Computed values

hexagonal close-packed rhenium (pressure: 2 GPa) was studied in DFT (PBE), where its lowest optical phonon at the zone centre (negative if imaginary) equals 91.14 cm⁻¹. Within DFT (PBEsol), Al5MoTi2 in P4/mmm, no. 123 is found to have a formation energy of -0.33 eV per atom. Within DFT (PBEsol), Li2CuGe in F-43m is found to have an elastic constant C44 of 74.28 GPa, a Poisson's ratio (Hill average) of 0.218, a longitudinal speed of sound in a polycrystal of 5.169 km/s, a transverse speed of sound in a polycrystal of 3.106 km/s and an elastic Debye temperature of 438.0 K. δ′-niobium nitride was studied in DFT (PBEsol), where its lattice constant a equals 2.958 Å, its lattice constant c equals 5.509 Å, its density equals 8.505 g/cm³, its mean distance to the nearest neighbour equals 2.194 Å, its shortest distance from N to its first shell of neighbours equals 2.194 Å and its longest distance from N to its first shell of neighbours equals 2.194 Å. As measured, it has a = 2.968, c = 5.535 Å (δ (NbN II), hexagonal, X-ray powder diffraction). As measured, NbN (fcc, Fm-3m) has a density of 8.47 g/cm³.